Computed values

Crystal & Space group & Case & Method & Remark & Result \\
\hline
AuAl₂ & Fm3̄m & substitutional Rh impurity at the Al site, element-rich limits at μi = μi(pure element) or where a vacancy formation energy reaches zero, other compounds neglected & PBEsol on r2SCAN geometries & not checked against measurements & heat of solution of bulk rhodium at the Au-rich limit 0.45 eV; heat of solution of bulk rhodium at the Al-rich limit 1.13 eV \\
a-SiO₂ (4.1 OH/nm²) & - & etch step (*O)Si(OH)3 + H2O(g) + H2O(g) → *OH + H2O(g) + Si(OH)4(g) (H2O breaking the last Si-O back bond, with a second H2O as the proton's relay; once the site has reacted with 2 H2O), scission of the 1.63 Å bond at the Si with starting Si-O bonds of 1.62, 1.63, 1.63 and 1.63 Å, in-plane cell area 1.45 nm² & r2SCAN+rVV10 & one patch of a glass that a learned potential made; one site of one small amorphous model; the saddle may be that of another motion; the surface is metastable, as it has a lower form & computed electronic gap of the thin slab model at the TS geometry, counting surface states 5.88 eV \\
alpha-Al₂O₃ & R3̄c & substitutional Pt impurity at the Al site, charge +2, spin 1/2, about C1 symmetry, nucleus: Al with 6 O at 1.84 to 1.97 Å, 3.35 Å from the atom with the most spin & DD-PBE0 on HSE06 geometries & - & aluminum-27 nuclear quadrupole coupling eQV_zz/h -2.07 MHz; spin-up minus spin-down electron count in the atom's Voronoi cell -0.003 electrons \\
Si & Fd3̄m & F interstitial at the perfect screw dislocation, Burgers vector 1/2⟨110⟩, line along ⟨110⟩, core structure: glide set, reconstructed with a double period, one defect per 15.4 Å of line & HSE06 on r2SCAN geometries & the same calculation in r2SCAN missed its lab check & defect–dislocation binding energy at EF = EV + 0.22 eV, positive for attraction 1.26 eV; defect–dislocation binding energy at EF = EV + 0.95 eV, positive for attraction 1.29 eV \\